First-principles data

1. CuMnSe2O6 (P21/c): PBE+U lattice constant a 5.318 Å, lattice constant b 6.163 Å, lattice constant c 9.127 Å, β of the conventional cell 123.0 °
2. VSnS3Se (P3m1), sheared by +3.6% between the [11-20] and [1-100] axes: r2SCAN meta-GGA net moment 0.17 μB/atom
3. TaWC2 (Fd-3m): DFT (PBE) volume 10.9 Å³/atom
4. AgGaSSe (C2), C2 ordering: RPBE hole mass (harmonic mean over directions) 0.324 m_e, energy relative to the I212121 order 3.707 meV/atom
5. ordered Ge0.5Si0.5O2 (P21/c), uniaxial [100] strain of -1%: PET-OMAD-S (machine-learned potential) volume 8.6 Å³/atom
6. BaSrZrSnO6 (Pmmm): MACE-MPA-0 (machine-learned potential) (remark: without LO-TO splitting) top optical phonon 718 cm-1
7. Hg3SSeTe (P3m1): DFT (PBE) energy of formation -0.14 eV/atom
8. Sr3VMnO8 (R3m), ε_biax = +2% in the (0001) plane: LDA+U net moment 0.15 μB/atom